Computed values

amorphous InGaZnO4 (cooled at 270 K/ps), H atom (of a hydroxyl; nearest O at 0.983 and 1.66 Å; its O has Zn at 1.86 Å (which has 3 O), Zn at 1.96 Å (5 O)) at interstitial H (charge +1; as a hydroxyl; nearest metals Zn at 2.3 Å, Zn at 2.4 Å, Ga at 2.5 Å, Ga at 2.8 Å and In at 3.2 Å) | DFT-r2SCAN (remark: such values missed their lab check, which had only other elements; a learned potential made the glass) | ²H C_Q: 0.231 MHz | EFG asymmetry parameter η: 0.11